First-principles data

crystal; space group; case; functional; remark; result
Ga-Zn-O in the amorphous phase (Ga:Zn at. ratio 2:1); -; "O atom (bonded to 2 Ga and 1 Zn; 2.38 Å from the defect) at interstitial H (charge -1; as H on metal; nearest metals Ga at 1.6 Å, Zn at 2.1 Å, Ga at 2.3 Å, Ga at 2.9 Å and Ga at 3.1 Å)"; LAK on r²SCAN geometries; "such values missed their lab check; a learned potential made the glass; usually not the lowest form at this charge; includes a lasting rearrangement of the glass"; quadrupole coupling C_Q of ¹⁷O 3.14 MHz
TaSi₂ (tantalum disilicide); P6₂22; chlorine diffusing interstitially, highest saddle point for 3D diffusion, Cl coordinated by 5 Ta and 6 Si, host Si displaced from lattice sites; r2SCAN; rough, from a coarse k-mesh; relaxation volume 23.0 Å³
Si₃H₈ adsorbed on CsCl-type RuSi(110), Ru/Si termination, Cl precoverage 7.2 nm⁻²; -; 0.97 nm² surface supercell; optB88-vdW//rev-vdW-DF2; "the same calculation in rev-vdW-DF2 missed its lab check on clean surfaces; the surface itself rearranges; the layer rearranges into a higher form than its reference, and a lower one may exist; it may split as it lands; an adsorbate has partly split; the clean surface was searched harder than the layer"; change in adsorption energy from the clean surface (positive if weaker) 1.36 eV
monoclinic HfO2; P21/c; Al on Hf's site next to a vacancy of O, on the O site with 3 Hf neighbours at a mean 2.08 Å, net spin 1 μB at charge +2 and 0 μB at charge +1, in a metastable form at charge +1; HISS; such values missed their lab check; vertical emission energy if radiative (electron capture at charge +2) 3.69 eV
alpha-quartz SiO2; P3221; Ge on Si's site next to interstitial Na, net spin 1 μB at charge 0 and 0 μB at charge -1, in a metastable form at charge 0; r2SCAN; "it has rearranged away from the named sites; one charge is never the lowest (negative U); such values missed their lab check"; "relaxation energy (charge 0, from the geometry of charge -1) 1.25 eV; Huang Rhys factor (charge 0, from the geometry of charge -1) 33; effective phonon energy (charge 0, along the 0/-1 configuration coordinate) 31 meV; relaxation energy (charge -1, from the geometry of charge 0) 1.36 eV; Huang Rhys factor (charge -1, from the geometry of charge 0) 35; effective phonon energy (charge -1, along the 0/-1 configuration coordinate) 31 meV"
otherwise H-passivated (110) surface of Ge; -; "band of the antisymmetric Ge-B stretch of BH2 bonded to two Ge (mixed with the motion of the slab's own bonds; one mode per cell) at the reacting site after the step B2H6(g) → BH3* + BH3(g) (at two bonded surface atoms (bare Ge and bare Ge)), 1.4 nm² supercell"; r²SCAN+rVV10; the product may have lower forms; "mean length of the stretching bonds 2.276 Å; Cartesian force constant between the bond's two atoms (along the bond) 4.1 eV/Å²; share of the named motion in the band 77 %"
the aqueous cleavage of the Si-O bond of Si(OSiH3)2(O⁻)-OSiH3 (a cluster model of SiO2 in an alkali) by F⁻; -; 3 further explicit waters, etchant at 1 mol/L, associative path; PBE0-D3(BJ)/SMD//B3LYP-D4; "this method missed its lab check; continuum solvation is poor at so high a charge"; "Gibbs energy of the reactant complex relative to the separated reactants (25 °C) 24.5 kJ/mol; Gibbs energy of the first transition state relative to the separated reactants (Si-F forms, 25 °C) 74.7 kJ/mol; Gibbs energy of the intermediate relative to the separated reactants (adduct, 25 °C) 53.7 kJ/mol; Gibbs energy of the product complex relative to the separated reactants (25 °C) 43.8 kJ/mol"
a shorted capacitor of wurtzite Al0.67Sc0.33N (0001) on Pt(111) and under Au(111); -; 8 cation planes thick, ordered alloy with zigzag chains of the rarer cation, fcc Pt and fcc Au strained to fit the film, abrupt single-domain model, polarized toward the top interface, planes counted from the interface that the polarization points away from; r²SCAN+rVV10; not checked against measurements; "density of states at the Fermi level in cation plane 7 0.0049 per eV per cation; density of states at the Fermi level in cation plane 8 0.024 per eV per cation"